compound & space group & theory & magnetic moment [Bohr magnetons per atom] \\
\hline
SrCuSb & P63/mmc & r2SCAN & 0.00 \\